First-principles data

tetragonal LiLaZn4Ge4 in P4mm, no. 99 was studied in MACE-MPA-0 (machine-learned potential), where its lowest Γ-point phonon frequency excluding acoustic modes (imaginary reported as negative) equals -30.30 cm^-1.